According to r²SCAN+rVV10, an unsupported 5-cation-layer Hf0.5Zr0.5O2 (101) slab cleaved from the tetragonal P42/nmc phase (indexing cell: 3.6 × 3.6 × 5.2 Å, cation order: alternating Hf/Zr planes, biaxial strain: +1.5%, adsorbates: none) (remark: not checked against measurements; it may have no barrier to the lower form; only metastable) has an effective coordination number CN_eff for cation plane 1, starting from the surface with positive polarization charge of 5.6, an effective coordination number CN_eff for cation plane 2, starting from the surface with positive polarization charge of 6.6, an effective coordination number CN_eff for cation plane 3, starting from the surface with positive polarization charge of 6.6, an effective coordination number CN_eff for cation plane 4, starting from the surface with positive polarization charge of 6.6 and an effective coordination number CN_eff for cation plane 5, starting from the surface with positive polarization charge of 5.5.
According to r²SCAN+rVV10, an unsupported 8-cation-layer HfO2 (112) slab cleaved from the tetragonal P42/nmc phase (indexed with a = 3.6 Å, b = 3.6 Å, c = 5.2 Å, slab cell relaxed in plane, per-area values normalized to the as-cut area, no adsorbates) (remark: not checked against measurements; the film left that phase as it relaxed, and what it became depends on the search) has an effective coordination number in cation layer 1 from the surface, averaged over both faces of 5.8, an effective coordination number in cation layer 2 from the surface, averaged over both faces of 6.7, an effective coordination number in cation layer 3 from the surface, averaged over both faces of 6.7 and an effective coordination number in cation layer 4 from the surface, averaged over both faces of 6.7.
At the r²SCAN+rVV10 level, an M-phase (P21/c) ZrO2 (110) film with 8 layers of metal ions and vacuum on both sides (exchange of one O for 2 Cl on both faces, 1 per face per 39 Å² cell) (remark: not checked against measurements) shows an effective coordination number in cation layer 1 from the surface, averaged over both faces of 5.9, an effective coordination number in cation layer 2 from the surface, averaged over both faces of 6.7, an effective coordination number in cation layer 3 from the surface, averaged over both faces of 6.7 and an effective coordination number in cation layer 4 from the surface, averaged over both faces of 6.7.